Calculated properties

Crystal & Space group & System & Functional & Result \\
\hline
InYAl$_{2}$N$_{4}$ & P3m1 & (0001) biaxial strain, ε = +1.5% & HSE06 & calculated band gap E$_{g}$ 2.42 eV \\
PbCdSe$_{2}$ & Pmc2$_{1}$ & - & PBEsol & heat of formation -0.43 eV per atom \\